Relaxed structures from a DFT study of interstitial Ga near the interface of amorphous Al2O3 on amorphous InGa3Zn2O8

They can include metastable forms and reference structures, such as a clean host or a free molecule. Learned potentials proposed many of the starting structures, and made any amorphous part.

A periodic cell (Al52Ga31In10O158Zn20, charge +1), relaxed in r2SCAN:
271
Lattice="11 0 0 0 11 0 0 0 25.3497" pbc="T T T"
Ga 8.378 3.905 0.254
O 7.892 9.414 0.262
O 0.319 9.955 0.324
In 2.525 3.929 0.473
Zn 7.603 0.367 0.73
Zn 3.653 0.685 0.711
O 5.622 7.219 0.753
Ga 9.62 9.127 0.946
Ga 5.555 5.248 0.973
Ga 3.476 7.368 1.02
O 5.831 3.207 1.231
O 3.704 5.493 1.198
O 9.004 5.452 1.17
O 1.554 7.765 1.228
In 0.027 6.222 1.273
O 8.987 2.804 1.632
O 3.046 2.304 1.682
Zn 10.92 2.9 1.718
O 3.353 10.09 1.724
O 0.422 1.033 1.807
Zn 1.495 9.733 1.923
O 6.291 0.332 2.184
O 9.022 10.583 2.162
O 0.845 4.463 2.303
O 9.881 7.815 2.324
Ga 6.04 2.074 2.618
O 6.038 5.492 2.805
Zn 8.342 6.404 2.758
O 3.966 7.817 2.807
O 7.286 7.984 3.094
Ga 10.34 0.39 3.169
Zn 8.669 3.657 3.28
Ga 5.657 7.263 3.335
Ga 2.833 1.986 3.445
Ga 3.906 9.835 3.446
In 7.325 9.994 3.462
O 0.416 9.841 3.607
O 0.957 6.703 3.832
O 4.657 2.515 3.862
Zn 4.782 4.55 3.881
Ga 10.737 8.081 3.941
O 7.277 2.411 3.959
O 2.916 0.319 4.121
Ga 1.282 4.798 4.058
O 10.021 1.842 4.301
O 8.738 5.222 4.291
Zn 2.794 7.112 4.303
O 5.463 9.74 4.415
O 1.764 2.925 4.559
O 3.124 5.193 4.676
O 2.98 8.873 5.035
O 8.659 10.652 4.964
Zn 1.663 10.331 5.119
Ga 8.326 1.488 5.205
O 5.229 7.162 5.171
Ga 5.499 2.409 5.551
O 5.905 4.216 5.599
O 10.022 7.974 5.583
Zn 10.695 2.921 5.849
O 0.524 4.686 5.788
Ga 4.647 8.777 5.949
O 6.677 1.13 6.163
In 7.814 4.962 6.165
Zn 4.824 5.796 6.408
O 8.753 2.833 6.498
In 2.458 3.84 6.478
Zn 10.748 6.327 6.536
O 4.033 2.371 6.7
In 9.146 9.542 6.71
O 0.626 10.225 6.682
O 4.516 10.357 6.982
O 7.099 9.106 7.232
O 1.439 6.958 7.343
Ga 6.285 10.735 7.349
O 0.974 2.474 7.408
O 9.21 5.689 7.448
Zn 1.441 0.589 7.713
O 6.348 5.867 7.654
Ga 0.95 8.649 7.689
O 3.679 4.991 7.757
O 4.253 7.937 7.752
O 8.928 0.16 8.171
O 10.188 8.561 8.257
Ga 4.37 1.822 8.406
In 7.986 2.087 8.401
Zn 2.907 6.62 8.639
Ga 3.85 9.672 8.649
O 6.043 1.066 8.676
In 6.184 7.723 8.746
O 3.085 0.62 8.846
Ga 5.456 4.699 8.942
O 2.061 9.292 8.974
Ga 0.374 2.688 9.167
O 7.126 3.851 9.204
Zn 8.728 5.072 9.174
O 9.643 3.159 9.439
O 0.3 0.813 9.558
O 4.462 3.165 9.666
Ga 9.54 7.714 9.688
O 5.434 9.576 9.659
O 7.828 7.092 9.849
O 1.589 3.87 9.894
Ga 9.594 0.001 9.988
O 4.97 6.178 9.962
O 10.173 6.114 10.304
Zn 1.867 10.925 10.296
Zn 6.149 0.189 10.531
O 8.024 0.979 10.504
O 2.345 6.765 10.662
O 9.754 9.266 10.78
Ga 3.077 3.232 10.856
In 0.801 5.315 11.206
In 8.932 2.731 11.421
O 2.948 9.789 11.357
O 2.337 1.693 11.565
Zn 7.613 6.276 11.635
Ga 4.308 6.37 11.677
Ga 2.242 8.231 11.845
O 10.139 0.686 11.999
O 3.524 4.599 12.045
O 5.143 0.91 12.095
O 10.854 3.271 12.129
O 8.206 4.544 12.191
O 5.951 7.061 12.332
Ga 9.909 8.655 12.516
Zn 3.43 0.203 12.575
Ga 0.782 1.459 12.663
O 0.632 7.992 12.792
O 8.42 7.662 12.853
O 3.44 7.426 13.025
O 7.844 1.983 13.165
Ga 6.014 1.889 13.324
O 0.643 5.393 13.293
Ga 8.893 0.31 13.385
Ga 6.782 8.279 13.506
O 1.699 10.975 13.487
O 5.986 3.695 13.716
Al 7.791 4.113 13.842
Zn 4.133 4.26 13.788
O 7.073 10.221 13.837
Al 0.009 3.867 13.868
O 9.786 9.712 13.985
O 1.006 2.465 14.201
Al 0.713 6.864 14.193
O 9.423 3.722 14.714
O 7.521 5.63 14.794
Al 3.706 7.542 14.846
O 5.614 1.439 15.143
O 4.236 5.765 15.074
O 5.846 7.711 15.057
O 3.309 9.353 15.083
O 10.31 7.199 15.177
Al 1.931 10.527 15.152
Ga 9.663 1.216 15.341
O 2.064 6.796 15.252
Al 6.619 10.98 15.427
O 3.285 3.464 15.484
Al 9.985 8.952 15.572
Al 5.916 5.868 15.655
O 0.794 4.315 15.844
Al 8.735 6.547 15.78
Al 1.561 2.553 15.927
Al 2.523 5.164 15.896
O 2.341 0.977 16.071
O 8.357 8.317 16.055
O 0.524 9.774 16.058
Al 4.835 2.764 16.202
O 8.155 0.345 16.26
O 5.753 9.871 16.441
O 10.742 2.01 16.544
O 5.888 4.195 16.521
Al 9.973 3.733 16.576
Al 6.672 8.333 16.741
Al 4.074 9.437 16.714
O 9.066 5.256 16.948
O 4.09 7.704 16.953
O 8.212 2.902 17.11
O 6.825 6.489 17.144
Al 7.413 4.454 17.427
O 2.649 5.372 17.624
O 4.411 1.994 17.687
O 2.918 10.23 17.663
Al 8.025 1.288 17.77
O 1.754 2.711 17.84
Al 1.118 9.7 17.845
Al 2.767 1.069 17.978
Al 2.952 7.053 18.162
O 1.499 8.023 18.21
O 6.555 0.646 18.429
O 10.475 3.645 18.363
O 10.383 9.228 18.432
Al 0.037 1.911 18.535
Al 1.332 4.43 18.498
O 6.936 8.636 18.469
O 1.02 0.336 18.611
O 9.448 0.948 18.718
O 0.261 5.85 18.701
Al 7.364 6.937 18.965
O 7.629 4.879 19.122
Al 9.602 5.179 19.089
O 9.104 6.959 19.132
Al 10.877 7.558 19.069
Al 5.201 1.617 19.285
Al 6.46 10.109 19.504
Al 9.571 10.357 19.515
O 3.498 0.987 19.713
O 4.799 9.418 19.683
O 3.568 6.867 19.789
O 6.065 6.521 20.1
O 6.081 2.979 20.155
O 2.037 4.337 20.167
O 0.622 2.011 20.273
O 8.052 10.14 20.311
Al 1.087 0.269 20.547
Al 6.253 4.778 20.567
O 2.174 9.824 20.64
O 5.798 0.532 20.713
Al 5.002 7.899 20.664
Al 3.861 10.519 20.739
O 9.898 4.796 20.783
O 0.296 7.567 20.79
Al 3.074 5.599 20.897
O 10.536 10.485 20.927
Al 1.453 3.096 21.318
O 4.505 4.687 21.429
Al 6.677 1.885 21.529
Al 1.827 8.242 21.61
O 6.357 8.669 21.612
Al 0.182 5.889 21.654
O 3.702 8.281 21.913
O 8.358 2.405 22.001
O 1.942 6.342 22.014
Al 7.729 9.624 21.976
O 7.297 4.953 22.067
Al 8.965 4.259 22.206
O 1.144 0.53 22.344
O 2.841 2.523 22.305
O 0.569 4.062 22.456
O 4.021 10.974 22.538
Al 4.26 3.49 22.72
Al 10.755 10.278 22.696
O 9.22 9.113 22.794
O 7.229 0.157 22.913
O 5.743 2.544 22.886
O 9.912 6.072 22.886
Al 2.624 0.907 23.112
O 0.95 8.933 23.107
O 5.103 6.446 23.442
Al 8.57 1.439 23.504
Al 6.677 5.826 23.489
Al 4.315 7.967 23.514
Al 9.351 7.528 23.615
Al 5.495 10.85 23.557
O 10.06 0.549 23.952
O 9.353 3.763 23.971
Al 0.114 4.034 24.119
O 7.675 7.169 24.088
O 5.493 9.189 24.176
O 4.142 3.564 24.479
O 2.991 8.059 24.668
O 2.198 0.611 24.757
Al 5.783 2.644 24.8
Al 1.171 8.445 24.832
O 5.202 0.917 24.922
O 7.606 1.975 24.902
O 6.722 4.629 24.859
O 1.01 5.232 25.026
O 10.383 7.761 25.035
O 0.596 2.658 25.129
Al 6.672 8.245 25.119
Al 0.495 0.812 25.287

A periodic cell (Al52Ga31In10O158Zn20, charge +1), relaxed in r2SCAN:
271
Lattice="11 0 0 0 11 0 0 0 25.3497" pbc="T T T"
O 7.873 9.413 0.235
Ga 8.359 3.905 0.257
O 0.296 9.957 0.317
In 2.513 3.931 0.461
Zn 7.55 0.354 0.699
Zn 3.628 0.682 0.694
O 5.605 7.232 0.709
Ga 9.598 9.129 0.93
Ga 5.543 5.267 0.968
Ga 3.459 7.379 1.013
O 8.98 5.469 1.142
O 5.812 3.22 1.228
O 3.69 5.503 1.171
In 0.007 6.224 1.249
O 1.535 7.767 1.212
O 8.984 2.826 1.642
O 3.026 2.303 1.671
Zn 10.918 2.903 1.721
O 3.324 10.09 1.716
O 0.394 1.03 1.806
Zn 1.466 9.74 1.921
O 8.992 10.584 2.14
O 6.261 0.349 2.175
O 0.83 4.478 2.301
O 9.862 7.813 2.306
Ga 6.023 2.091 2.619
Zn 8.316 6.402 2.748
O 6.011 5.517 2.802
O 3.949 7.821 2.8
O 7.268 7.99 3.096
Ga 10.297 0.395 3.164
Zn 8.667 3.66 3.301
Ga 2.816 1.999 3.438
Ga 5.636 7.283 3.36
Ga 3.878 9.843 3.441
In 7.291 10.007 3.441
O 0.381 9.843 3.599
O 0.94 6.712 3.843
O 4.635 2.532 3.861
Zn 4.765 4.566 3.884
Ga 10.713 8.08 3.928
O 7.256 2.428 3.959
O 2.89 0.33 4.109
Ga 1.267 4.806 4.062
O 9.99 1.853 4.299
O 8.706 5.237 4.3
Zn 2.777 7.127 4.311
O 5.436 9.744 4.405
O 1.748 2.934 4.558
O 3.103 5.205 4.681
O 8.632 10.667 4.93
O 2.956 8.894 5.033
Zn 1.629 10.348 5.107
Ga 8.293 1.501 5.215
O 5.188 7.186 5.183
Ga 5.469 2.426 5.556
O 5.875 4.235 5.606
O 9.99 7.967 5.572
O 0.499 4.681 5.793
Zn 10.674 2.91 5.855
Ga 4.62 8.809 5.966
O 6.641 1.139 6.152
In 7.778 4.983 6.184
Zn 4.772 5.816 6.411
O 8.727 2.851 6.505
In 2.426 3.838 6.496
Zn 10.714 6.317 6.528
O 4.014 2.39 6.717
In 9.076 9.52 6.652
O 0.574 10.265 6.657
O 4.493 10.392 6.996
O 7.041 9.111 7.192
O 1.371 6.995 7.339
O 0.938 2.455 7.418
Ga 6.27 10.762 7.368
O 9.173 5.721 7.469
Zn 1.46 0.576 7.715
O 6.297 5.912 7.651
Ga 0.888 8.687 7.666
O 3.629 5.023 7.761
O 4.196 7.969 7.771
O 8.826 0.178 8.078
O 10.126 8.666 8.282
Ga 4.367 1.853 8.428
In 7.97 2.141 8.428
O 6.05 1.104 8.694
Zn 2.828 6.636 8.659
In 6.143 7.751 8.747
Ga 3.818 9.703 8.664
O 3.071 0.665 8.871
Ga 5.414 4.743 8.943
O 2.002 9.383 8.916
Ga 0.349 2.679 9.183
O 7.092 3.902 9.153
Zn 8.73 5.049 9.193
O 9.619 3.153 9.492
O 0.225 0.805 9.611
O 5.436 9.619 9.633
O 4.446 3.206 9.671
Ga 9.505 7.748 9.696
Ga 9.544 10.92 9.807
O 1.572 3.87 9.875
O 7.78 7.2 9.883
O 4.921 6.223 9.979
O 10.066 6.13 10.341
Zn 1.834 10.95 10.317
Zn 6.194 0.192 10.528
O 8.103 0.928 10.534
O 2.152 6.772 10.582
O 9.788 9.315 10.789
Ga 3.05 3.257 10.86
In 0.715 5.295 11.221
O 2.966 9.771 11.286
In 9.065 2.623 11.549
O 2.352 1.685 11.558
Zn 7.778 6.244 11.623
Ga 4.466 6.315 11.753
Ga 2.271 8.191 11.773
O 5.217 0.922 12.075
O 10.928 3.393 12.131
O 3.586 4.596 12.052
O 8.211 4.451 12.183
O 10.147 0.822 12.335
O 6.094 6.917 12.416
Zn 3.515 0.166 12.515
Ga 9.985 8.731 12.538
Ga 0.876 1.42 12.759
O 0.701 8.09 12.822
O 3.527 7.44 12.944
O 8.529 7.67 12.855
O 7.901 1.84 13.339
Ga 6.048 1.89 13.348
O 0.656 5.481 13.315
Ga 8.756 0.208 13.489
O 1.839 10.953 13.501
Ga 6.884 8.183 13.568
O 6.058 3.681 13.723
Zn 4.176 4.208 13.795
Al 0.068 3.934 13.921
Al 7.832 4.179 13.873
O 7.053 10.153 13.854
O 9.812 9.797 14.018
O 1.064 2.507 14.183
Al 0.767 6.949 14.215
O 9.44 3.82 14.697
O 7.542 5.683 14.815
Al 3.789 7.543 14.788
O 4.278 5.758 15.018
O 5.446 1.399 15.089
O 5.865 7.704 15.081
O 3.515 9.353 15.065
O 2.149 6.822 15.224
O 10.367 7.258 15.196
Al 2.095 10.465 15.155
Al 6.489 10.972 15.391
O 3.305 3.465 15.469
Al 5.922 5.884 15.674
Al 10.078 9.035 15.677
O 0.847 4.325 15.803
Al 8.835 6.548 15.761
Al 1.537 2.543 15.906
Al 2.545 5.168 15.859
O 0.874 9.462 16
O 7.941 0.642 16.082
O 2.335 0.966 16.07
O 8.376 8.276 16.055
Al 4.815 2.766 16.2
Ga 9.88 0.321 16.38
O 10.718 1.999 16.473
Al 9.829 3.626 16.54
O 5.875 4.199 16.51
O 5.82 9.841 16.508
Al 6.741 8.31 16.794
Al 4.155 9.375 16.76
O 9.069 5.262 16.965
O 4.15 7.655 16.996
O 8.15 2.986 17.202
O 6.786 6.461 17.213
Al 7.367 4.551 17.454
O 2.674 5.343 17.599
O 2.989 10.224 17.644
Al 7.851 1.361 17.715
O 4.418 1.994 17.694
O 1.757 2.699 17.82
Al 1.237 9.618 17.813
Al 2.786 1.052 17.938
Al 3.008 6.998 18.173
O 10.463 3.623 18.324
O 1.583 7.982 18.317
O 9.428 0.832 18.425
O 10.448 9.172 18.389
O 1.019 0.301 18.536
O 6.514 0.613 18.483
Al 0.092 1.933 18.463
Al 1.337 4.423 18.451
O 6.991 8.619 18.53
O 0.273 5.832 18.67
Al 9.617 5.164 19.048
Al 7.388 6.92 19.035
Al 10.915 7.526 19.076
O 7.618 4.9 19.164
O 9.131 6.948 19.156
Al 5.173 1.594 19.306
Al 9.585 10.311 19.433
O 4.748 9.396 19.628
Al 6.448 10.043 19.608
O 3.452 0.978 19.707
O 3.61 6.804 19.801
O 2.021 4.316 20.146
O 0.596 1.986 20.215
O 6.084 2.945 20.169
O 6.086 6.52 20.175
O 8.093 10.275 20.299
Al 1.1 0.251 20.485
Al 6.254 4.754 20.58
Al 4.981 7.889 20.629
O 2.167 9.806 20.623
O 5.73 0.505 20.745
Al 3.855 10.504 20.727
O 9.911 4.785 20.755
O 0.292 7.542 20.806
Al 3.075 5.555 20.9
O 10.546 10.472 20.854
Al 1.427 3.064 21.283
O 4.504 4.647 21.43
O 6.385 8.813 21.421
Al 6.68 1.838 21.544
Al 0.186 5.862 21.645
Al 1.825 8.231 21.598
O 3.707 8.289 21.894
Al 7.763 9.701 21.948
O 8.364 2.41 21.966
O 1.949 6.32 22.012
O 7.301 4.929 22.075
Al 8.97 4.249 22.174
O 1.122 0.542 22.29
O 2.82 2.508 22.284
O 0.552 4.026 22.439
O 3.985 10.96 22.54
Al 10.754 10.293 22.644
Al 4.248 3.451 22.709
O 9.226 9.121 22.759
O 7.226 0.206 22.889
O 5.735 2.515 22.892
O 9.909 6.035 22.887
Al 2.591 0.896 23.09
O 0.948 8.947 23.088
O 5.114 6.47 23.389
Al 8.612 1.539 23.518
Al 6.673 5.818 23.474
Al 4.296 7.971 23.502
Al 5.483 10.872 23.526
Al 9.354 7.524 23.577
O 10.064 0.567 23.928
O 9.338 3.688 23.953
O 7.672 7.178 24.037
Al 0.101 4.014 24.105
O 5.513 9.189 24.095
O 4.125 3.546 24.467
O 2.17 0.602 24.737
O 2.981 8.074 24.658
Al 5.765 2.638 24.803
Al 1.155 8.461 24.817
O 5.199 0.901 24.927
O 7.591 1.989 24.911
O 6.71 4.64 24.855
O 0.988 5.222 25.008
O 10.37 7.766 25.008
O 0.589 2.655 25.131
Al 6.664 8.245 25.072
Al 0.473 0.81 25.282

A periodic cell (Al52Ga31In10O158Zn20, charge +2, net moment 1 μB), relaxed in r2SCAN:
271
Lattice="11 0 0 0 11 0 0 0 25.3497" pbc="T T T"
Ga 8.414 3.797 0.194
O 7.869 9.351 0.282
O 0.357 9.884 0.299
Zn 7.328 0.263 0.544
In 2.579 3.875 0.455
Zn 3.688 0.624 0.713
O 5.674 7.148 0.779
Ga 9.641 9.082 0.915
Ga 5.601 5.192 1.017
O 9.018 5.375 1.053
Ga 3.5 7.306 1.063
O 5.858 3.163 1.245
O 3.745 5.43 1.206
In 0.035 6.147 1.201
O 1.572 7.684 1.223
O 9.128 2.69 1.513
O 3.106 2.263 1.704
Zn 0.055 2.849 1.656
O 3.418 10.017 1.736
O 0.509 0.971 1.764
Zn 1.559 9.648 1.89
O 6.316 0.336 2.198
O 9.097 10.464 2.177
O 0.874 4.45 2.315
O 9.919 7.728 2.276
Zn 8.355 6.34 2.614
Ga 6.065 2.07 2.666
O 6.052 5.439 2.876
O 3.998 7.744 2.867
Ga 10.426 0.315 3.097
Zn 8.845 3.467 3.172
O 7.345 7.882 3.172
Ga 5.691 7.218 3.427
In 7.38 9.927 3.352
Ga 2.867 1.97 3.472
Ga 3.957 9.784 3.474
O 0.492 9.77 3.579
O 4.697 2.509 3.948
O 1.049 6.712 3.923
Ga 10.774 8.03 3.888
O 7.337 2.418 3.974
Zn 4.776 4.546 3.96
O 2.981 0.298 4.118
Ga 1.304 4.815 4.073
O 8.949 5.112 4.051
O 10.038 1.717 4.257
O 5.555 9.705 4.378
Zn 2.867 7.127 4.487
O 1.766 2.9 4.584
O 3.136 5.168 4.769
O 8.529 10.589 5.008
O 3.13 8.903 5.128
Zn 1.728 10.282 5.098
Ga 8.331 1.418 5.196
O 5.287 7.144 5.28
O 10.004 7.936 5.519
Ga 5.476 2.405 5.663
Zn 10.871 2.775 5.73
O 5.965 4.225 5.705
O 0.513 4.654 5.801
In 7.97 4.794 5.809
Ga 4.893 8.872 6.018
O 6.737 1.26 6.387
O 8.873 2.825 6.387
Zn 10.694 6.284 6.501
In 2.441 3.929 6.567
Zn 4.955 5.804 6.569
In 8.85 9.287 6.595
O 0.578 10.345 6.579
O 4.029 2.483 6.814
O 4.623 10.49 7.02
O 6.839 8.998 7.149
O 8.995 5.785 7.227
O 1.292 7.056 7.299
O 0.984 2.48 7.464
Zn 1.506 0.609 7.637
Ga 0.787 8.762 7.569
Ga 6.378 10.756 7.71
O 4.198 8.017 7.838
O 3.621 5.126 7.855
O 6.294 5.828 8.013
O 8.419 0.082 8.241
In 7.869 2.248 8.186
O 10.031 8.724 8.224
Ga 4.326 1.898 8.522
Zn 2.749 6.788 8.602
Ga 3.775 9.787 8.573
O 1.964 9.421 8.8
O 3.04 0.681 8.89
O 6.031 1.268 8.882
Zn 8.209 5.48 8.921
In 6.027 7.776 8.925
Ga 0.252 2.612 9.198
Ga 5.269 4.769 9.2
O 9.496 3.008 9.282
O 7.086 3.875 9.538
O 5.448 9.766 9.549
O 0.079 0.75 9.575
O 4.303 3.253 9.784
Ga 9.607 7.816 9.755
O 7.809 7.353 9.894
Ga 9.426 10.826 9.851
O 1.386 3.859 9.984
O 9.976 6.057 10.072
O 4.877 6.296 10.192
Zn 1.675 10.876 10.23
O 1.95 6.976 10.483
Zn 6.052 0.243 10.659
O 10.006 9.285 10.793
O 8.01 0.513 10.955
Ga 2.894 3.308 10.971
In 8.545 3.25 11.116
In 0.644 5.485 11.057
O 2.86 9.822 11.263
O 2.183 1.698 11.541
Zn 7.861 6.693 11.773
Ga 2.141 8.268 11.795
Ga 4.522 6.452 11.96
O 5.03 1.049 12.12
O 10.459 2.935 12.052
O 3.41 4.72 12.08
O 8.268 4.911 12.287
O 10.208 0.193 12.445
O 6.105 7.321 12.422
Zn 3.345 0.235 12.496
Ga 0.688 1.389 12.69
Ga 8.381 0.565 12.805
Ga 10.114 9.294 12.819
O 7.689 2.3 12.928
O 3.391 7.516 12.944
O 0.612 8.144 12.931
O 8.597 8.189 12.933
O 0.301 5.375 13.137
Ga 5.859 2.115 13.308
O 1.709 10.971 13.519
Al 10.712 3.771 13.615
O 5.916 3.907 13.635
Ga 6.91 8.495 13.635
Al 7.732 4.268 13.837
Zn 4.013 4.369 13.83
O 6.984 10.456 13.768
O 0.938 2.583 14.085
Al 0.544 6.814 14.127
O 9.295 3.733 14.676
O 9.925 9.928 14.697
O 7.568 5.741 14.836
O 4.443 5.968 14.81
Al 3.548 7.507 14.795
O 3.411 9.325 15.022
O 5.54 1.596 15.11
O 2.006 6.575 15.058
Ga 9.607 0.698 15.18
O 6.108 7.872 15.175
Al 2.025 10.473 15.156
Al 6.504 0.114 15.401
O 10.383 7.149 15.369
O 3.223 3.57 15.462
Al 5.966 6.034 15.656
Al 1.381 2.456 15.855
Al 2.231 5.052 15.931
Al 8.781 6.543 15.9
O 2.357 0.982 16.012
O 0.66 4.204 15.987
Al 10.205 8.858 16.128
O 8.053 0.404 16.177
Al 4.766 2.894 16.215
O 0.889 9.547 16.164
O 10.612 1.814 16.298
O 8.498 8.28 16.288
Al 9.834 3.574 16.502
O 5.835 4.299 16.484
O 5.792 9.944 16.473
Al 4.156 9.369 16.666
Al 6.822 8.433 16.794
O 3.998 7.633 16.857
O 9.036 5.171 16.994
O 8.107 2.892 17.121
O 6.827 6.507 17.219
Al 7.344 4.468 17.431
O 2.595 5.307 17.601
O 3.071 10.238 17.641
Al 8.01 1.271 17.736
O 4.407 2.054 17.68
O 1.669 2.592 17.79
Al 2.805 1.067 17.926
Al 1.361 9.62 17.893
Al 2.988 6.952 18.154
O 10.371 9.114 18.181
O 10.412 3.49 18.308
O 1.557 7.942 18.331
O 6.564 0.628 18.447
Al 1.254 4.322 18.438
Al 0.031 1.797 18.521
O 6.964 8.647 18.533
O 1.053 0.232 18.592
O 9.465 0.818 18.605
O 0.215 5.752 18.63
Al 9.556 5.09 19.02
Al 7.364 6.921 18.99
Al 10.885 7.448 19.044
O 7.596 4.84 19.139
O 9.108 6.911 19.131
Al 5.212 1.604 19.266
Al 9.587 10.234 19.412
Al 6.465 10.09 19.56
O 3.509 0.969 19.68
O 4.801 9.369 19.675
O 3.637 6.765 19.756
O 2.032 4.249 20.095
O 6.086 2.935 20.161
O 6.108 6.503 20.168
O 0.61 1.911 20.251
O 8.1 10.144 20.304
Al 1.11 0.178 20.508
Al 6.269 4.736 20.57
O 2.219 9.755 20.597
O 5.786 0.488 20.715
O 9.903 4.729 20.724
Al 5.015 7.864 20.67
Al 3.89 10.501 20.704
Al 3.083 5.506 20.845
O 0.289 7.498 20.761
O 10.59 10.315 20.819
Al 1.462 3.018 21.261
O 4.507 4.617 21.422
Al 6.694 1.833 21.517
Al 0.184 5.808 21.607
Al 1.847 8.161 21.575
O 6.359 8.716 21.585
O 8.379 2.342 21.948
O 1.945 6.26 21.946
O 3.708 8.186 21.91
Al 7.77 9.605 21.962
O 7.315 4.876 22.07
Al 8.986 4.186 22.156
O 1.146 0.43 22.305
O 2.837 2.443 22.27
O 0.586 3.992 22.397
O 4.028 10.911 22.519
Al 10.772 10.182 22.636
Al 4.261 3.404 22.693
O 9.248 9.041 22.764
O 7.263 0.115 22.913
O 5.747 2.466 22.875
O 9.924 5.974 22.863
Al 2.621 0.829 23.08
O 0.978 8.848 23.074
Al 8.638 1.444 23.488
Al 6.697 5.749 23.488
O 5.134 6.393 23.455
Al 4.317 7.896 23.516
Al 5.516 10.777 23.508
Al 9.374 7.447 23.578
O 10.096 0.481 23.909
O 9.399 3.614 23.907
Al 0.159 3.941 24.066
O 7.698 7.105 24.061
O 5.503 9.124 24.163
O 4.152 3.462 24.458
O 2.251 0.525 24.736
O 3.017 7.99 24.688
Al 5.81 2.609 24.783
O 6.733 4.548 24.848
Al 1.2 8.377 24.809
O 5.299 0.819 24.939
O 7.617 1.954 24.864
O 1.04 5.143 24.99
O 10.401 7.703 24.999
O 0.678 2.577 25.072
Al 6.679 8.162 25.09
Al 0.535 0.73 25.243
